DFT results

| Crystal | System | Method | Energy of mixing from GaS and InS as such sheets [meV/atom] |
|---|---|---|---|
| InGaS2 | sheet | DFT-PBE | 11.36 |